* bilayer nickelate La326: r2SCAN+U vibrational free energy (50 K) 50 meV/atom, vibrational free energy (100 K) 48 meV/atom, vibrational free energy (200 K) 36 meV/atom, vibrational free energy (298 K) 15 meV/atom, vibrational free energy (600 K) -88 meV/atom, vibrational free energy (1000 K) -282 meV/atom
* Bi2ZnF12 (P-1): r2SCAN+rVV10 vibrational free energy (50 K) 49 meV/atom, vibrational free energy (100 K) 46 meV/atom, vibrational free energy (200 K) 32 meV/atom, vibrational free energy (298 K) 8 meV/atom, vibrational free energy (600 K) -104 meV/atom, vibrational free energy (1000 K) -309 meV/atom
* columbite-type MgV2O6 (Pbcn): DFT-r2SCAN vibrational free energy (50 K) 78 meV/atom, vibrational free energy (100 K) 77 meV/atom, vibrational free energy (200 K) 71 meV/atom, vibrational free energy (298 K) 59 meV/atom, vibrational free energy (600 K) -13 meV/atom, vibrational free energy (1000 K) -163 meV/atom
* LiMnFeF6 (P321): r2SCAN+U vibrational free energy (50 K) 52 meV/atom, vibrational free energy (100 K) 50 meV/atom, vibrational free energy (200 K) 39 meV/atom, vibrational free energy (298 K) 19 meV/atom, vibrational free energy (600 K) -80 meV/atom, vibrational free energy (1000 K) -269 meV/atom